Sr₂CrMoO₆ (strontium chromium molybdenum oxide) (space group Fm3̄m); HSE; calculated band gap Eg 1.15 eV
post-perovskite NaIrO₃; r²SCAN; formation enthalpy -1.19 eV atom⁻¹
RbU₂O₆ (rubidium uranium oxide) (space group P4/nmm); HSE; bandgap calculated with the HSE06 hybrid functional 2.94 eV
Li2MnO2 (space group P-3m1); r²SCAN; largest atomic magnetic moment 4.22 μB; saturation magnetization 0.00 T; ferromagnetic stabilization energy relative to the lowest competing magnetic order -32 meV per magnetic atom